Within rev-vdW-DF2, the dissociation of adsorbed CH3CH2I into adsorbed CH3CHI and H on C2H5-precovered Ru(0001) (4.9 C2H5 per nm²) (1.02 nm² cell) (remark: this method missed its lab check on clean surfaces' barriers; the layer has a lower arrangement that the search missed; the barrier may be too high, as the path starts above the reactants' lowest state; the layer rearranges into a higher form than its reference, and a lower one may exist; the search may have missed a lower arrangement of the layer; a reactant or product has no intact minimum; the clean surface's value is doubtful) is found to have a ΔETS relative to the clean surface (gas-phase reference for both) of 1.90 eV.
the reaction Rh(acac)3* → Rh(acac)2* + acac* on Rh(111) precovered with 3.2 C2H5 per nm² (1.57 nm² cell, acac: acetylacetonate) was studied in rev-vdW-DF2 (remark: this method missed its lab check on clean surfaces' barriers; DFT didn't follow the whole path; the clean surface's value is doubtful), where its ΔETS relative to the clean surface (gas-phase reference for both) equals 1.48 eV.
the reaction MoO2(acac)2* → MoO2(acac)* + acac* on Mo(110) precovered with 14.3 Zn per nm² (1.75 nm² cell, acac: acetylacetonate) was studied in r2SCAN+rVV10//rev-vdW-DF2 (remark: the same calculation in rev-vdW-DF2 missed its lab check on clean surfaces' barriers; DFT didn't follow the whole path; it binds differently on the clean surface), where its ΔETS relative to the clean surface (gas-phase reference for both) equals 5.25 eV.
Within RPBE//rev-vdW-DF2, the reaction HCl* → Cl* + H* on Si-terminated NiSi2(111) precovered with 15.6 Ni per nm² (1.15 nm² cell) (remark: it binds differently on the clean surface) is found to have a ΔETS relative to the clean surface (gas-phase reference for both) of -0.30 eV.
Within r2SCAN+rVV10//rev-vdW-DF2, the reaction AlH3(N(CH3)3)* → AlH3* + N(CH3)3* on Al/Ni-terminated NiAl(110) precovered with 2.1 PF3 per nm² (0.94 nm² cell) (remark: the same calculation in rev-vdW-DF2 missed its lab check on clean surfaces' barriers; only an estimate, as no saddle converged; the clean surface's value is doubtful) is found to have a ΔETS relative to the clean surface (gas-phase reference for both) of -0.12 eV.
Within optB88-vdW//rev-vdW-DF2, Si3H8* → SiH3SiH2SiH2* + H* on a RuSi(110) slab (CsCl type, Ru/Si-terminated) with a preadsorbed O coverage of 12.3 nm⁻² (0.97 nm² cell) (remark: the same calculation in rev-vdW-DF2 missed its lab check on clean surfaces' barriers; the layer has a lower arrangement that the search missed; the surface itself rearranges; counts from the reactant's rearranged layer; the search may have missed a lower arrangement of the layer; may include a further rebuilding of the surface; the clean surface was searched harder than the layer; it binds differently on the clean surface) is found to have a ΔETS relative to the clean surface (gas-phase reference for both) of 2.84 eV.
Within r2SCAN+rVV10//rev-vdW-DF2, the surface reaction SiH3Cl* → SiH2Cl* + H* over CoSi(100) (Co/Si termination) at an iPr-amd coverage of 1.3 per nm² (1.56 nm² cell, iPr-amd: N,N'-diisopropylacetamidinate) (remark: the same calculation in rev-vdW-DF2 missed its lab check on clean surfaces' barriers; the slab's lower magnetic state isn't used; the clean surface's value is doubtful; the clean surface's cell may differ in width) is found to have a ΔETS relative to the clean surface (gas-phase reference for both) of -0.18 eV.
Within r2SCAN+rVV10//rev-vdW-DF2, the reaction Ir(hfac)(CO)2* + O* → Ir(CF3C(O)CC(CF3)O)(CO)2* + OH* on Ir(111) precovered with 5.0 O per nm² (1.61 nm² cell, hfac: hexafluoroacetylacetonate) (remark: the same calculation in rev-vdW-DF2 missed its lab check on clean surfaces' barriers; the clean surface's cell may differ in width) is found to have a ΔETS relative to the clean surface (gas-phase reference for both) of 1.02 eV.
Within RPBE//rev-vdW-DF2, the reaction SiH3CH3* → SiH2CH3* + H* on Si-terminated tetragonal WSi2(112) precovered with 6.4 Br per nm² (1.24 nm² cell) (remark: the layer has a lower arrangement that the search missed; the surface itself rearranges; it binds differently on the clean surface) is found to have a ΔETS relative to the clean surface (gas-phase reference for both) of 1.17 eV.
Within r2SCAN+rVV10//rev-vdW-DF2, the reaction SiH3CH3* → CH3* + SiH3* on Ni-terminated δ-Ni2Si(100) (axes b < a < c) precovered with 2.9 PF3 per nm² (1.05 nm² cell) (remark: the same calculation in rev-vdW-DF2 missed its lab check on clean surfaces' barriers; the barrier may be too high, as the path starts above the reactants' lowest state; the layer rearranges into a higher form than its reference, and a lower one may exist; the clean surface's value is doubtful) is found to have a ΔETS relative to the clean surface (gas-phase reference for both) of 0.65 eV.
Within optB88-vdW//rev-vdW-DF2, the elementary step AlI3* → AlI2* + I* on the Al/Sc-terminated Al3Sc(111) surface precovered by 2.5 Me-amd nm⁻² (2.03 nm² cell, Me-amd: N,N'-dimethylacetamidinate) (remark: the same calculation in rev-vdW-DF2 missed its lab check on clean surfaces' barriers; the clean surface's cell may differ in width) is found to have a ΔETS relative to the clean surface (gas-phase reference for both) of 0.36 eV.
Within optB88-vdW//rev-vdW-DF2, the reaction IrCl(CO)3* → IrCl(CO)2* + CO* on Al/Ir-terminated IrAl(110) precovered with 2.0 CH3CH(CH2)CH3 per nm² (1.02 nm² cell) (remark: the same calculation in rev-vdW-DF2 missed its lab check on clean surfaces' barriers; the clean surface's value is doubtful; further bonds break past the saddle) is found to have a ΔETS relative to the clean surface (gas-phase reference for both) of -0.28 eV.